CoPd(10$\bar{1}$0) (space group P6$_{3}$/mmc), t$_{film}$ = 6.9 Å
functional: DFT-PBEsol
average nearest-neighbor distance: 2.505 Å
film thickness measured between the outermost atomic centers: 5.962 Å
shortest interatomic distance d$_{min}$: 2.452 Å

PdAu$_{2}$(001) (space group I4/mmm), t$_{film}$ = 17.8 Å
functional: DFT-PBE
average nearest-neighbor distance: 2.838 Å
film thickness measured between the outermost atomic centers: 15.72 Å
shortest interatomic distance d$_{min}$: 2.832 Å

SnSi$_{2}$CGe$_{2}$(010) (space group Imm2), t$_{film}$ = 5.8 Å
functional: DFT-PBE
average nearest-neighbor distance: 2.255 Å
film thickness measured between the outermost atomic centers: 4.843 Å
shortest interatomic distance d$_{min}$: 1.931 Å

GeHfO4 (space group P21/m), (010) surface, 5.8 Å film
functional: DFT-PBEsol
average nearest-neighbor distance: 1.805 Å
film thickness measured between the outermost atomic centers: 5.009 Å
shortest interatomic distance d$_{min}$: 1.732 Å

Sr2ZrTiO6 (space group I4/m), (100) surface, 11.2 Å film
functional: DFT (r2SCAN)
average nearest-neighbor distance: 2.048 Å
film thickness measured between the outermost atomic centers: 10.46 Å
shortest interatomic distance d$_{min}$: 1.761 Å

AuNiSn(001) (space group I4/mmm), t$_{film}$ = 18.8 Å
functional: DFT (r2SCAN)
average nearest-neighbor distance: 2.669 Å
film thickness measured between the outermost atomic centers: 16.21 Å
shortest interatomic distance d$_{min}$: 2.628 Å

GeBiSbTe₄ (space group Pm, no. 6), freestanding sheet, 2-layer-thick film
functional: rev-vdW-DF2
average nearest-neighbor distance: 2.982 Å
thickness t measured between outermost atomic centres: 25.16 Å
mean interlayer d-spacing: 13.97 Å

Bi3SbSeTe5 (space group Cm), sheet, 2 layers
functional: PBE+D3(BJ)
average nearest-neighbor distance: 3.001 Å
thickness t measured between outermost atomic centres: 17.71 Å
mean interlayer d-spacing: 10.10 Å

LaLuO3 (space group P3m1), (11-20) surface, 7.5 Å film
functional: DFT-PBE
average nearest-neighbor distance: 2.179 Å
film thickness measured between the outermost atomic centers: 6.019 Å
shortest interatomic distance d$_{min}$: 2.107 Å

TaNbSb$_{2}$(100) (space group Imm2), t$_{film}$ = 7.4 Å
functional: DFT-PBEsol
average nearest-neighbor distance: 2.752 Å
film thickness measured between the outermost atomic centers: 6.072 Å
shortest interatomic distance d$_{min}$: 2.634 Å

rhombohedral antimony(III) selenide, free-standing 2D crystal, 2-layer slab
functional: PBE+D3(BJ)
average nearest-neighbor distance: 2.834 Å
thickness t measured between outermost atomic centres: 16.28 Å
mean interlayer d-spacing: 9.403 Å

Hf$_{2}$TaC$_{3}$(001) (space group I4/mmm), t$_{film}$ = 20.4 Å
functional: DFT-PBEsol
average nearest-neighbor distance: 2.226 Å
film thickness measured between the outermost atomic centers: 18.13 Å
shortest interatomic distance d$_{min}$: 2.171 Å

Rh$_{2}$Sn(100) (space group Pnma), t$_{film}$ = 5.5 Å
functional: DFT-PBEsol
average nearest-neighbor distance: 2.603 Å
film thickness measured between the outermost atomic centers: 4.411 Å
shortest interatomic distance d$_{min}$: 2.541 Å

monoclinic HfO2 (space group P21/c), (001) surface, 5.3 Å film
functional: DFT-PBE
average nearest-neighbor distance: 1.989 Å
film thickness measured between the outermost atomic centers: 4.494 Å
shortest interatomic distance d$_{min}$: 1.977 Å

Si$_{2}$CGe(11$\bar{2}$0) (space group P3m1), t$_{film}$ = 3.4 Å
functional: DFT-PBEsol
average nearest-neighbor distance: 1.990 Å
film thickness measured between the outermost atomic centers: 2.896 Å
shortest interatomic distance d$_{min}$: 1.759 Å

SrGe2 (space group P-3m1), (11-20) surface, 8.4 Å film
functional: DFT-PBE
average nearest-neighbor distance: 2.801 Å
film thickness measured between the outermost atomic centers: 6.699 Å
shortest interatomic distance d$_{min}$: 2.533 Å

titanium(IV) oxide-II(010), t$_{film}$ = 11.2 Å
functional: DFT (r2SCAN)
average nearest-neighbor distance: 1.851 Å
film thickness measured between the outermost atomic centers: 9.830 Å
shortest interatomic distance d$_{min}$: 1.804 Å

CaFe$_{2}$PAs(100) (space group I4mm), t$_{film}$ = 3.8 Å
functional: DFT (LDA)
remark: doubtful
average nearest-neighbor distance: 2.298 Å
film thickness measured between the outermost atomic centers: 2.611 Å
shortest interatomic distance d$_{min}$: 2.141 Å

Bi$_{2}$Te$_{3}$ (dibismuth tritelluride) (space group R$\bar{3}$m), free-standing 2D crystal, 2-layer slab
functional: PBE+D3(BJ)
average nearest-neighbor distance: 3.096 Å
thickness t measured between outermost atomic centres: 17.68 Å
mean interlayer d-spacing: 10.13 Å

ZnSiAsBi (space group R3m), (11-20) surface, 8.3 Å film
functional: DFT-PBEsol
average nearest-neighbor distance: 2.425 Å
film thickness measured between the outermost atomic centers: 6.803 Å
shortest interatomic distance d$_{min}$: 2.266 Å

trigonal lithium metaniobate(11$\bar{2}$0), t$_{film}$ = 5.1 Å
functional: DFT-PBEsol
average nearest-neighbor distance: 1.853 Å
film thickness measured between the outermost atomic centers: 4.732 Å
shortest interatomic distance d$_{min}$: 1.785 Å

pyrite-type osmium diselenide(001), t$_{film}$ = 8.9 Å
functional: DFT-PBEsol
average nearest-neighbor distance: 2.391 Å
film thickness measured between the outermost atomic centers: 7.361 Å
shortest interatomic distance d$_{min}$: 2.334 Å

WMoN$_{2}$(100) (space group Pnnm), t$_{film}$ = 9.9 Å
functional: DFT-PBE
average nearest-neighbor distance: 2.124 Å
film thickness measured between the outermost atomic centers: 8.698 Å
shortest interatomic distance d$_{min}$: 2.086 Å

WRuO$_{4}$(100) (space group Cmmm), t$_{film}$ = 3.4 Å
functional: DFT-PBE
average nearest-neighbor distance: 1.928 Å
film thickness measured between the outermost atomic centers: 2.521 Å
shortest interatomic distance d$_{min}$: 1.895 Å

HfTaC$_{2}$(11$\bar{2}$0) (space group R$\bar{3}$m), t$_{film}$ = 8.0 Å
functional: DFT-PBE
average nearest-neighbor distance: 2.176 Å
film thickness measured between the outermost atomic centers: 6.373 Å
shortest interatomic distance d$_{min}$: 2.083 Å

Ni (nickel), slab cut parallel to the (11$\bar{2}$0) plane, about 8 Å thick, with iron in place of the outermost nickel
functional: DFT-PBE
average nearest-neighbor distance: 2.404 Å
thickness t measured between outermost atomic centres: 6.084 Å
separation between a replacement atom and the closest atom in the rest of the thin film: 2.398 Å

B2 nickel monoaluminide(110), t$_{film}$ = 16.2 Å
functional: DFT-PBEsol
average nearest-neighbor distance: 2.453 Å
film thickness measured between the outermost atomic centers: 14.33 Å
shortest interatomic distance d$_{min}$: 2.390 Å

InGa$_{2}$As$_{3}$(11$\bar{2}$0) (space group P3m1), t$_{film}$ = 8.3 Å
functional: DFT-PBE
average nearest-neighbor distance: 2.511 Å
film thickness measured between the outermost atomic centers: 7.161 Å
shortest interatomic distance d$_{min}$: 2.471 Å

PdSn, (010) film, about 8 Å thick, with Pt for the outermost Pd
functional: DFT-PBE
average nearest-neighbor distance: 2.674 Å
thickness t measured between outermost atomic centres: 6.321 Å
separation between a replacement atom and the closest atom in the rest of the thin film: 2.640 Å

CaV2As2 (space group P-3m1), (11-20) surface, 5.9 Å film
functional: DFT-PBE
average nearest-neighbor distance: 2.493 Å
film thickness measured between the outermost atomic centers: 4.641 Å
shortest interatomic distance d$_{min}$: 2.218 Å

AgCuIn$_{4}$(100) (space group I422), t$_{film}$ = 10.2 Å
functional: DFT-PBEsol
average nearest-neighbor distance: 2.717 Å
film thickness measured between the outermost atomic centers: 8.773 Å
shortest interatomic distance d$_{min}$: 2.671 Å

HfTaSe$_{4}$ (space group C2/m), free-standing 2D crystal, 2-layer slab
functional: PBE+D3(BJ)
average nearest-neighbor distance: 2.614 Å
thickness t measured between outermost atomic centres: 9.392 Å
mean interlayer d-spacing: 6.108 Å